Relaxed structures from a DFT study of O on P's site next to Zn on Ga's site in GaP (F-43m)

They can include metastable forms and reference structures, such as a clean host or a free molecule. Learned potentials proposed many of the starting structures, and made any amorphous part.

A periodic cell (Ga127OP127Zn, charge -2), relaxed in DD-r2SCAN (10.7% exact exchange):
256
Lattice="-10.888 10.888 10.888 10.888 -10.888 10.888 10.888 10.888 -10.888" pbc="T T T"
Ga 10.893 8.17 -8.158
P 12.243 6.812 -6.799
P 9.52 9.538 -6.805
Ga 5.447 5.445 -5.439
Ga 10.872 5.472 -5.399
Ga 8.151 8.189 -5.436
Ga 13.606 8.167 -5.445
Ga 10.877 10.893 -5.433
Ga 8.157 13.613 -5.437
P 6.806 4.085 -4.083
P 12.205 4.123 -4.056
P 9.501 6.845 -4.067
P 14.959 6.802 -4.086
P 6.789 9.544 -4.076
P 9.507 12.249 -4.065
P 4.076 12.258 -4.072
Ga 8.162 5.446 -2.716
Ga 13.567 5.448 -2.73
Ga 5.439 8.172 -2.715
Ga 10.879 8.182 -2.711
Ga 2.717 10.889 -2.707
Ga 8.132 10.899 -2.689
Ga 5.433 13.617 -2.696
Ga 2.728 16.324 -2.697
P 4.082 4.074 -1.368
P 9.521 4.082 -1.361
P 14.956 4.08 -1.39
P 6.799 6.807 -1.357
P 4.078 9.524 -1.354
P 12.244 6.828 -1.347
P 9.518 9.541 -1.35
P 1.363 12.246 -1.338
P 6.755 12.241 -1.31
P 4.064 14.951 -1.316
P 1.36 17.686 -1.34
Ga 2.721 2.719 -0.004
Ga 8.166 2.724 -0.011
Ga 13.594 2.716 -0.035
Ga 19.025 2.713 -0.026
Ga 5.445 5.431 -0.002
Ga 10.881 5.445 -0.01
Ga 16.316 5.43 -0.022
Ga 2.725 8.123 -0.031
Ga 8.159 8.171 0.003
Ga 0.022 10.875 0.04
Ga 8.147 13.619 0.005
Ga 0.009 16.314 0.043
Ga 5.357 10.895 0.09
Ga 2.713 13.571 0.083
P 9.536 1.36 1.347
P 14.959 1.362 1.347
P 20.4 1.365 1.348
P 1.374 9.444 1.315
P 1.361 -1.354 1.358
P 17.684 -1.353 1.354
P 4.09 1.358 1.352
P 1.358 4.075 1.358
P 6.808 4.074 1.362
P 12.252 4.084 1.35
P 17.678 4.077 1.352
P 4.09 6.783 1.353
P 9.525 6.804 1.362
P 6.799 9.522 1.366
P -1.274 12.271 1.448
P 9.516 12.256 1.365
P 1.359 14.959 1.428
P 6.775 14.953 1.37
P -1.365 17.704 1.369
P 3.94 12.16 1.518
Ga 5.452 -2.712 2.712
Ga 16.316 -2.706 2.718
Ga 2.724 0.004 2.72
Ga 8.176 0.005 2.711
Ga 13.602 0.002 2.711
Ga 19.046 0.005 2.718
Ga -0.01 2.721 2.719
Ga 5.445 2.719 2.722
Ga 10.897 2.717 2.71
Ga 16.318 2.719 2.712
Ga 2.718 5.443 2.724
Ga 8.183 5.423 2.722
Ga 13.611 5.444 2.714
Ga -0.024 8.141 2.678
Ga 5.479 8.12 2.72
Ga 10.883 8.166 2.724
Ga -2.684 10.885 2.731
Ga 8.148 10.893 2.73
Ga 5.372 13.598 2.736
Ga 2.748 16.348 2.731
Ga 0.024 13.676 2.926
Ga 2.508 10.71 2.968
P 17.668 -4.052 4.088
P 4.086 -1.355 4.082
P 9.526 -1.362 4.082
P 14.958 -1.35 4.084
P 1.356 1.362 4.087
P 6.812 1.359 4.082
P 12.254 1.364 4.083
P 17.684 1.366 4.082
P -1.367 4.081 4.085
P 4.084 4.075 4.085
P 9.544 4.068 4.085
P 14.98 4.096 4.084
P -4.046 6.837 4.09
P 1.368 6.811 4.075
P 6.832 6.767 4.089
P 12.251 6.804 4.083
P 4.149 9.436 4.084
P 9.52 9.525 4.083
P -1.243 9.601 4.053
P 6.779 12.245 4.081
P -4.055 12.257 4.09
P 4.025 14.949 4.08
P -1.426 15.051 4.129
O 0.916 12.883 4.353
Ga 0.661 11.012 4.754
Ga 8.157 -2.726 5.438
Ga 13.605 -2.721 5.446
Ga 5.448 0.001 5.446
Ga 10.891 -0.001 5.445
Ga 16.319 0.012 5.448
Ga 8.178 2.713 5.449
Ga 13.615 2.731 5.446
Ga 10.894 5.441 5.449
Ga -5.424 5.466 5.443
Ga 0.01 5.454 5.431
Ga -2.64 8.243 5.416
Ga 8.162 8.16 5.449
Ga -5.419 10.891 5.433
Ga 5.406 10.882 5.449
Ga 10.882 10.885 5.442
Zn 2.507 13.645 5.352
Ga 8.142 13.606 5.431
Ga 5.394 16.303 5.412
Ga 2.724 2.721 5.452
Ga 5.456 5.424 5.451
Ga 2.76 8.149 5.469
Ga -2.67 13.584 5.503
P 1.384 9.612 6.681
P -1.221 12.182 6.666
P 3.985 12.267 6.693
P 9.518 -4.084 6.804
P 14.967 -4.082 6.806
P 1.359 -1.353 6.809
P 6.807 -1.359 6.811
P 12.246 -1.362 6.812
P 4.094 1.363 6.817
P 9.536 1.356 6.816
P -4.088 4.088 6.817
P 1.357 4.081 6.806
P 6.82 4.069 6.816
P 12.254 4.084 6.816
P -6.799 6.803 6.817
P -1.344 6.825 6.787
P 4.1 6.77 6.82
P 9.531 6.8 6.811
P -4.047 9.548 6.794
P 6.798 9.521 6.8
P 12.248 9.523 6.806
P -6.796 12.249 6.794
P 9.514 12.245 6.794
P 6.778 14.967 6.787
Ga 8.143 -5.456 8.149
Ga 13.607 -5.463 8.149
Ga -5.416 8.183 8.147
Ga 0.03 8.25 8.077
Ga 2.732 10.896 8.109
Ga -2.634 10.964 8.077
Ga -0.05 13.604 8.103
Ga 5.365 13.578 8.081
Ga 5.433 -2.729 8.156
Ga 10.881 -2.726 8.173
Ga 2.723 0.002 8.172
Ga 8.172 -0.005 8.181
Ga -0.006 2.726 8.169
Ga 5.464 2.716 8.19
Ga 10.899 2.717 8.184
Ga 2.722 5.437 8.175
Ga 8.175 5.438 8.18
Ga -2.71 5.466 8.152
Ga 5.443 8.162 8.168
Ga 10.89 8.159 8.177
Ga 8.15 10.884 8.159
Ga -5.433 13.611 8.163
P 9.512 -6.819 9.508
P 6.797 -4.087 9.519
P 12.242 -4.118 9.503
P 4.088 -1.357 9.531
P 9.532 -1.359 9.546
P 1.359 1.365 9.533
P -1.369 4.089 9.524
P 4.085 4.076 9.537
P 9.541 4.082 9.545
P -4.08 6.81 9.522
P 1.352 6.839 9.486
P 6.809 6.802 9.532
P -6.793 9.535 9.511
P -1.352 9.548 9.488
P 4.073 9.53 9.511
P 9.523 9.531 9.524
P -4.056 12.246 9.498
P 1.354 12.256 9.485
P 6.767 12.256 9.488
P 6.838 1.366 9.563
Ga 10.885 -10.885 10.884
Ga 10.878 -5.468 10.871
Ga 2.72 -2.713 10.896
Ga 8.16 -2.732 10.886
Ga -0.007 0.009 10.898
Ga 5.455 -0.002 10.897
Ga 2.724 2.719 10.899
Ga 8.224 2.715 10.947
Ga -5.444 5.448 10.892
Ga 5.451 5.438 10.894
Ga 0 5.468 10.863
Ga -8.157 8.181 10.879
Ga -2.703 8.185 10.857
Ga 2.72 8.169 10.87
Ga 8.167 8.169 10.89
Ga -5.422 10.898 10.864
Ga 0.013 10.897 10.853
Ga 5.432 10.889 10.867
P 4.089 -4.082 12.245
P 9.509 -4.121 12.228
P 1.356 4.096 12.238
P -6.802 6.828 12.239
P -1.371 6.807 12.239
P 4.079 6.808 12.242
P -4.071 9.534 12.235
P 1.356 9.527 12.237
P 1.359 -1.354 12.257
P 6.82 -1.356 12.255
P 4.09 1.36 12.258
P 6.814 4.086 12.259
Ga 8.152 -5.454 13.606
Ga 5.458 -2.722 13.609
Ga 2.726 -0.002 13.616
Ga -0.007 2.732 13.605
Ga 5.464 2.715 13.623
Ga -2.745 5.441 13.601
Ga 2.723 5.446 13.607
Ga 8.142 5.478 13.624
Ga -0.004 8.166 13.599
P 4.09 -1.364 14.974
P 1.357 1.362 14.966
P -1.373 4.086 14.966
P 4.087 4.085 14.967
P -4.099 6.802 14.971
P 1.357 6.806 14.968
Ga 2.728 -2.726 16.336
Ga 2.727 2.717 16.322
Ga -0.009 5.444 16.326
P 1.355 4.071 17.676
Ga 2.729 0.005 19.043
Ga -0.009 2.712 19.04
P 1.359 1.36 20.406

A periodic cell (Ga127OP127Zn), relaxed in r2SCAN:
256
Lattice="-10.9039 10.9039 10.9039 10.9039 -10.9039 10.9039 10.9039 10.9039 -10.9039" pbc="T T T"
Ga 10.902 8.179 -8.175
Ga 8.181 10.9 -8.174
P 12.263 6.818 -6.81
P 9.541 9.54 -6.81
P 6.819 12.262 -6.809
Ga 8.173 8.164 -5.455
Ga 10.889 5.461 -5.449
Ga 16.303 5.459 -5.398
Ga 5.454 10.9 -5.447
P 17.708 4.096 -4.08
P 4.089 6.812 -4.089
P 9.529 6.795 -4.1
P 6.818 9.54 -4.088
P 4.089 12.264 -4.086
P 9.541 12.263 -4.088
P 12.255 4.169 -4.008
P 14.912 6.826 -4.008
Zn 10.699 8.381 -2.928
Ga 10.902 2.732 -2.726
Ga 16.34 2.741 -2.723
Ga 8.18 5.461 -2.739
Ga 5.453 8.179 -2.727
Ga 2.725 10.903 -2.723
Ga 8.173 10.907 -2.712
Ga 5.446 13.634 -2.723
Ga 2.722 16.359 -2.723
Ga 13.533 5.548 -2.516
P 1.364 1.363 -1.363
P 6.846 1.394 -1.36
P 12.268 1.367 -1.36
P 17.709 1.372 -1.362
P 4.09 4.088 -1.364
P 9.62 4.169 -1.373
P 1.365 6.818 -1.365
P 6.818 6.818 -1.365
P 4.089 9.542 -1.36
P 1.361 12.266 -1.361
P 6.806 12.275 -1.358
P 4.084 14.996 -1.36
P 1.359 17.722 -1.36
P 14.98 4.1 -1.331
P 9.528 9.552 -1.343
O 12.517 6.564 -1.112
Ga 11.112 5.548 -0.096
Ga 13.532 7.968 -0.096
Ga 0.002 -0.001 0.001
Ga 5.472 0.019 -0.001
Ga 2.727 2.727 0
Ga 13.645 2.706 0.017
Ga 8.23 2.778 -0.006
Ga 0.002 5.455 -0.002
Ga 5.454 5.459 -0.006
Ga 2.726 8.183 0.006
Ga 8.179 8.192 -0.009
Ga -0.001 10.902 0.002
Ga 5.452 10.905 0.006
Ga 10.889 10.901 -0.009
Ga 2.724 13.631 0.003
Ga 8.176 13.629 0.006
P 9.62 6.826 1.284
P 12.255 9.461 1.284
P 1.365 -1.362 1.365
P 6.82 -1.36 1.363
P 12.264 -1.366 1.364
P 17.721 -1.366 1.364
P 15.002 1.348 1.374
P -1.361 1.36 1.364
P 4.096 1.368 1.362
P 9.549 1.372 1.356
P 1.364 4.092 1.36
P 6.829 4.101 1.352
P 12.298 4.1 1.352
P -1.361 6.816 1.364
P 4.09 6.817 1.364
P 14.98 6.783 1.352
P 6.813 9.538 1.37
P 1.365 9.552 1.375
P 4.087 12.272 1.372
P 1.36 14.992 1.366
P 6.809 14.994 1.372
P -1.365 17.716 1.365
Ga 5.453 -2.723 2.727
Ga 10.9 -2.728 2.728
Ga 2.731 0.001 2.727
Ga 8.181 0.007 2.722
Ga 13.628 -0.007 2.731
Ga 0.001 2.73 2.722
Ga 5.463 2.732 2.72
Ga 10.906 2.741 2.711
Ga 16.362 2.718 2.734
Ga 13.645 5.436 2.747
Ga -2.72 5.453 2.731
Ga 2.727 5.453 2.726
Ga 8.23 5.459 2.674
Ga 0.001 8.181 2.728
Ga 5.452 8.181 2.729
Ga 10.902 8.178 2.72
Ga 2.724 10.923 2.747
Ga 8.175 10.906 2.727
Ga -0.004 13.627 2.727
Ga 5.444 13.636 2.739
Ga -2.728 16.35 2.727
Ga 2.718 16.363 2.729
P 6.783 -4.091 4.122
P 12.265 -4.091 4.09
P 4.094 -1.366 4.089
P 9.537 -1.362 4.088
P 14.992 -1.366 4.092
P 1.366 1.371 4.081
P 6.818 1.366 4.087
P 12.266 1.372 4.08
P -1.361 4.088 4.092
P 4.096 4.09 4.085
P 9.549 4.096 4.08
P 15.002 4.079 4.104
P 1.364 6.815 4.09
P 6.846 6.813 4.058
P 12.268 6.813 4.086
P -1.366 9.544 4.088
P 4.087 9.544 4.095
P 9.542 9.539 4.085
P 1.364 12.298 4.122
P 6.811 12.27 4.093
P -1.361 14.987 4.089
P 4.076 15.004 4.104
Ga 0.013 0.003 5.449
Ga 10.901 0.005 5.448
Ga 8.181 2.731 5.445
Ga 5.472 5.453 5.434
Ga -2.732 8.179 5.448
Ga 8.179 8.178 5.448
Ga 10.903 10.902 5.448
Ga 10.903 -5.453 5.454
Ga 2.715 -2.712 5.455
Ga 8.172 -2.726 5.455
Ga 13.629 -2.729 5.453
Ga 5.452 0.002 5.451
Ga -2.723 2.723 5.457
Ga 2.731 2.725 5.451
Ga 13.628 2.721 5.459
Ga -5.448 5.453 5.459
Ga 0.002 5.451 5.453
Ga 10.907 5.455 5.453
Ga 2.726 8.178 5.454
Ga 13.626 8.174 5.453
Ga -0.001 10.908 5.455
Ga 5.446 10.911 5.457
Ga -2.729 13.629 5.451
Ga 8.17 13.635 5.457
Ga 2.718 13.682 5.506
Ga -5.452 16.35 5.451
P 9.54 -4.088 6.816
P 1.382 -1.352 6.804
P 6.81 -1.365 6.817
P 12.266 -1.359 6.812
P 4.094 1.364 6.818
P 9.537 1.364 6.814
P -4.087 4.088 6.818
P 1.365 4.088 6.815
P 6.82 4.09 6.813
P 12.264 4.089 6.818
P -6.816 6.816 6.818
P -1.368 6.814 6.812
P 4.099 6.812 6.805
P 9.54 6.816 6.816
P -4.091 9.544 6.814
P 1.361 9.541 6.816
P 6.813 9.542 6.813
P 12.265 9.54 6.816
P -1.362 12.271 6.817
P 4.081 12.276 6.824
P -4.091 14.987 6.818
Ga 13.63 -5.457 8.173
Ga 8.177 -5.449 8.182
Ga 5.445 -2.726 8.178
Ga 10.904 -2.724 8.176
Ga 2.715 -0.003 8.165
Ga 8.172 -0.002 8.179
Ga -0.002 2.723 8.177
Ga 5.453 2.725 8.175
Ga 10.9 2.724 8.18
Ga -2.726 5.451 8.181
Ga 2.73 5.451 8.173
Ga 8.179 5.451 8.179
Ga -5.452 8.181 8.18
Ga -0.004 8.177 8.176
Ga 5.452 8.176 8.176
Ga 10.9 8.18 8.18
Ga -8.178 10.902 8.179
Ga -2.725 10.908 8.179
Ga 2.722 10.903 8.182
Ga 8.172 10.909 8.177
Ga -5.452 13.627 8.176
P 9.542 -6.815 9.54
P 6.81 -4.091 9.544
P 4.008 -1.443 9.531
P 9.54 -1.364 9.541
P 6.783 1.331 9.543
P 1.359 1.359 9.539
P -1.365 4.088 9.544
P 4.089 4.087 9.54
P 9.529 4.078 9.545
P -4.09 6.815 9.543
P 1.359 6.812 9.539
P 6.814 6.813 9.541
P -1.364 9.541 9.541
P 4.088 9.538 9.54
P 9.536 9.545 9.542
P -6.805 9.552 9.545
Ga 8.184 -8.183 10.904
Ga 5.471 -5.468 10.921
Ga 8.177 -2.73 10.902
Ga 5.399 -0.053 10.897
Ga 2.718 2.723 10.897
Ga 8.158 2.705 10.903
Ga 5.45 5.449 10.904
Ga 10.898 5.447 10.905
Ga -5.454 5.453 10.907
Ga -0.006 5.451 10.91
Ga -8.174 8.183 10.905
Ga -2.725 8.178 10.906
Ga 2.722 8.175 10.901
Ga 8.178 8.175 10.905
Ga 0.003 10.903 10.902
Ga 5.456 10.897 10.904
P 6.829 -6.825 12.278
P 6.804 -1.372 12.26
P 4.076 1.348 12.256
P -1.361 1.364 12.274
P 9.537 1.357 12.267
P 1.36 4.087 12.268
P 6.809 4.081 12.266
P -6.815 6.817 12.27
P -1.375 6.812 12.279
P 4.084 6.813 12.264
Ga 5.436 -2.729 13.615
Ga 2.718 -0.053 13.578
Ga 8.17 -0.004 13.626
Ga -0.004 2.725 13.633
Ga 5.444 2.713 13.624
Ga 2.724 5.449 13.63
Ga 5.447 8.176 13.626
Ga -2.746 5.453 13.651
P 6.805 -4.089 14.984
P 4.081 -1.372 14.984
P 1.364 1.331 14.962
P 6.811 1.359 14.991
P -1.367 4.09 14.999
P 4.087 4.081 14.989
P 6.806 6.811 14.985
Ga 5.446 -0.004 16.349
Ga 2.724 2.705 16.338
P -1.366 1.364 17.717
P 4.087 1.357 17.717
P 1.365 4.077 17.709
Ga 0.001 2.724 19.08

A periodic cell (Ga127OP127Zn, charge -2), relaxed in r2SCAN:
256
Lattice="-10.9039 10.9039 10.9039 10.9039 -10.9039 10.9039 10.9039 10.9039 -10.9039" pbc="T T T"
Ga 10.909 8.182 -8.17
P 12.261 6.822 -6.809
P 9.535 9.551 -6.815
Ga 13.626 8.179 -5.453
Ga 5.456 5.452 -5.447
Ga 10.89 5.479 -5.408
Ga 8.163 8.201 -5.444
Ga 10.893 10.909 -5.442
Ga 8.169 13.633 -5.445
P 6.819 4.089 -4.09
P 12.228 4.128 -4.066
P 4.086 6.815 -4.088
P 14.982 6.812 -4.092
P 9.516 6.854 -4.073
P 6.799 9.558 -4.081
P 4.082 12.275 -4.078
P 9.521 12.267 -4.071
Ga 8.175 5.454 -2.72
Ga 13.588 5.457 -2.735
Ga 5.447 8.184 -2.718
Ga 10.895 8.194 -2.715
Ga 2.72 10.905 -2.711
Ga 8.143 10.915 -2.693
Ga 5.441 13.636 -2.7
Ga 2.732 16.347 -2.701
P 4.089 4.08 -1.37
P 9.537 4.086 -1.366
P 14.977 4.087 -1.392
P 6.809 6.817 -1.359
P 4.083 9.538 -1.354
P 9.532 9.555 -1.352
P 12.262 6.838 -1.35
P 1.365 12.264 -1.34
P 6.764 12.259 -1.312
P 4.07 14.973 -1.319
P 1.362 17.712 -1.343
Ga 2.726 2.723 -0.004
Ga 8.179 2.728 -0.013
Ga 13.614 2.72 -0.034
Ga 19.053 2.717 -0.027
Ga 5.452 5.44 -0.002
Ga 16.34 5.438 -0.022
Ga 10.897 5.452 -0.011
Ga 2.727 8.139 -0.027
Ga 8.169 8.184 0.004
Ga 0.022 10.891 0.04
Ga 8.159 13.638 0.005
Ga 0.009 16.34 0.042
Ga 5.362 10.912 0.092
Ga 2.718 13.591 0.083
P 9.55 1.362 1.349
P 14.981 1.364 1.349
P 20.43 1.367 1.35
P 1.376 9.463 1.324
P 1.363 -1.356 1.359
P 17.71 -1.355 1.356
P 4.098 1.36 1.352
P 1.36 4.081 1.36
P 6.818 4.079 1.363
P 12.27 4.09 1.352
P 17.704 4.082 1.353
P 4.095 6.795 1.356
P 9.538 6.814 1.363
P 6.808 9.537 1.369
P 9.529 12.274 1.367
P 1.362 14.984 1.427
P 6.785 14.974 1.372
P -1.367 17.73 1.37
P 3.943 12.177 1.523
P -1.277 12.289 1.451
Ga 5.461 -2.716 2.716
Ga 16.34 -2.71 2.722
Ga 2.73 0.004 2.723
Ga 8.189 0.005 2.714
Ga 13.622 0.002 2.715
Ga 19.074 0.004 2.722
Ga -0.01 2.724 2.722
Ga 5.454 2.723 2.725
Ga 10.913 2.721 2.715
Ga 16.342 2.722 2.716
Ga 8.194 5.432 2.726
Ga 2.721 5.451 2.728
Ga 13.631 5.452 2.718
Ga 5.482 8.136 2.726
Ga -0.024 8.154 2.683
Ga 10.899 8.177 2.727
Ga -2.689 10.9 2.735
Ga 8.159 10.909 2.735
Ga 5.379 13.618 2.739
Ga 2.753 16.372 2.735
Ga 0.026 13.7 2.925
Ga 2.496 10.739 2.988
P 17.694 -4.058 4.094
P 4.092 -1.357 4.088
P 9.541 -1.364 4.087
P 14.98 -1.352 4.09
P 1.359 1.364 4.092
P 6.822 1.361 4.088
P 12.271 1.365 4.089
P 17.71 1.368 4.088
P -1.369 4.086 4.091
P 4.09 4.081 4.09
P 9.557 4.075 4.091
P 15.001 4.101 4.09
P -4.054 6.844 4.095
P 1.369 6.821 4.082
P 6.84 6.778 4.094
P 12.269 6.814 4.089
P 4.149 9.455 4.09
P 9.534 9.539 4.089
P -1.25 9.611 4.06
P -4.061 12.275 4.095
P 6.788 12.263 4.087
P 4.031 14.97 4.087
P -1.426 15.074 4.133
O 0.928 12.91 4.356
Ga 0.634 11.039 4.791
Ga 8.169 -2.73 5.446
Ga 0.009 5.461 5.439
Ga -2.647 8.251 5.423
Ga -5.427 10.907 5.441
Ga 10.898 10.901 5.449
Ga 8.153 13.626 5.439
Zn 2.521 13.669 5.362
Ga 5.403 16.327 5.419
Ga 13.625 -2.726 5.454
Ga 5.457 0.001 5.454
Ga 10.907 -0.002 5.453
Ga 16.343 0.011 5.456
Ga 2.728 2.725 5.459
Ga 8.19 2.717 5.457
Ga 13.634 2.734 5.454
Ga 5.464 5.432 5.459
Ga 10.909 5.449 5.456
Ga -5.433 5.472 5.451
Ga 2.763 8.161 5.477
Ga 8.174 8.172 5.457
Ga 5.413 10.898 5.458
Ga -2.672 13.604 5.505
P 1.385 9.622 6.697
P -1.215 12.199 6.668
P 3.988 12.287 6.701
P 9.532 -4.09 6.814
P 1.361 -1.355 6.819
P 6.817 -1.361 6.821
P 12.264 -1.364 6.822
P 4.1 1.365 6.827
P 9.55 1.358 6.826
P -4.094 4.093 6.827
P 1.359 4.087 6.816
P 6.83 4.075 6.826
P 12.271 4.09 6.825
P -6.809 6.813 6.826
P -1.346 6.834 6.797
P 4.105 6.78 6.83
P 9.545 6.81 6.821
P 6.807 9.535 6.81
P 12.266 9.537 6.816
P -4.053 9.561 6.803
P -6.805 12.267 6.804
P 9.528 12.263 6.804
P 6.788 14.989 6.796
Ga 0.031 8.257 8.093
Ga 2.737 10.911 8.121
Ga -2.633 10.976 8.084
Ga -0.044 13.624 8.113
Ga 5.372 13.598 8.093
Ga 8.155 -5.464 8.161
Ga 13.627 -5.47 8.162
Ga 5.441 -2.733 8.168
Ga 10.898 -2.73 8.185
Ga 2.727 0.002 8.184
Ga 8.185 -0.005 8.193
Ga -0.006 2.729 8.181
Ga 5.473 2.72 8.202
Ga 10.915 2.721 8.196
Ga 2.726 5.444 8.187
Ga 8.187 5.446 8.192
Ga -2.714 5.473 8.164
Ga -5.424 8.195 8.159
Ga 5.451 8.173 8.18
Ga 10.906 8.171 8.188
Ga 8.161 10.9 8.171
Ga -5.44 13.63 8.174
P 9.526 -6.829 9.522
P 6.807 -4.093 9.533
P 12.261 -4.122 9.519
P 4.094 -1.359 9.544
P 1.361 1.366 9.546
P -1.371 4.094 9.538
P -4.086 6.819 9.535
P 1.355 6.846 9.502
P 6.819 6.812 9.546
P -6.803 9.549 9.525
P 4.079 9.543 9.525
P 9.536 9.545 9.537
P -1.352 9.561 9.502
P -4.057 12.263 9.507
P 1.357 12.274 9.499
P 6.776 12.274 9.501
P 9.546 -1.361 9.56
P 6.848 1.368 9.577
P 4.091 4.082 9.551
P 9.555 4.088 9.559
Ga 10.901 -10.901 10.9
Ga 10.894 -5.475 10.887
Ga 2.724 -2.717 10.911
Ga 8.172 -2.736 10.902
Ga -0.007 0.009 10.914
Ga 5.463 -0.002 10.912
Ga 2.729 2.723 10.914
Ga 5.459 5.446 10.909
Ga -5.451 5.456 10.907
Ga 0 5.474 10.881
Ga -8.168 8.193 10.895
Ga -2.707 8.196 10.873
Ga 2.724 8.18 10.886
Ga 8.179 8.181 10.906
Ga -5.427 10.914 10.878
Ga 0.014 10.913 10.869
Ga 5.44 10.904 10.883
Ga 8.236 2.719 10.963
P 9.524 -4.127 12.247
P 4.094 -4.088 12.263
P 1.36 -1.356 12.275
P 6.829 -1.358 12.272
P 4.096 1.362 12.276
P 1.358 4.101 12.257
P 6.824 4.092 12.276
P -6.811 6.838 12.256
P -1.373 6.816 12.257
P 4.086 6.818 12.261
P -4.076 9.548 12.252
P 1.358 9.541 12.255
Ga 8.164 -5.463 13.625
Ga 5.465 -2.727 13.629
Ga 2.73 -0.002 13.636
Ga -0.007 2.735 13.625
Ga 5.471 2.72 13.643
Ga -2.748 5.448 13.621
Ga 2.727 5.453 13.627
Ga 8.154 5.486 13.643
Ga -0.004 8.178 13.619
P 4.096 -1.367 14.996
P 1.359 1.364 14.988
P -1.375 4.092 14.988
P 4.093 4.091 14.989
P -4.105 6.812 14.992
P 1.359 6.816 14.989
Ga 2.73 2.721 16.347
Ga 2.732 -2.73 16.36
Ga -0.009 5.452 16.351
P 1.358 4.077 17.703
Ga 2.733 0.005 19.07
Ga -0.009 2.716 19.068
P 1.362 1.362 20.436
